Calculated properties

When an In atom (bonded to 6 O; to 5 O without the defect; 2.63 Å from the defect) at interstitial H (charge +1; as a hydroxyl; nearest metals Zn at 2.4 Å, Zn at 2.5 Å, Zn at 2.6 Å, Ga at 2.6 Å and In at 2.6 Å) in non-crystalline InGaZnO₄ formed by cooling at 270 kelvin per picosecond is calculated with r²SCAN (remark: not checked against measurements; a learned potential made the glass; without the cell's charged background, about 0.2 eV higher per unit of positive charge; with the core hole its sign may differ), the initial-state chemical shift of the In 1s binding energy from its mean in the defect-free film is 0.23 eV and the initial-state contribution to the In 1s binding energy shift, referenced to the same atom with no defect present is -0.02 eV.